Computed values

r2SCAN run on PtFe2 (Pnma, #62), neutral B_i, 24-atom cell, Fe-rich finished: energy of formation = 0.88 eV